First-principles data

| Crystal | Symmetry | System | Functional | Result |
|---|---|---|---|---|
| Al2InN5Sc2 | R-3m, No. 166 | -3.6% biaxial strain in the (11-20) plane | PBE | directional harmonic mean hole mass ⟨1/m_h*⟩⁻¹ 0.629 m0; total energy per atom referenced to zero strain 43.36 meV per atom; mean biaxial stress (tension positive) -18.98 GPa |
| Al3N4Y | C2/m, No. 12 | on the lattice of YSc3N4 | PBE | directional harmonic mean hole mass ⟨1/m_h*⟩⁻¹ 0.322 m0 |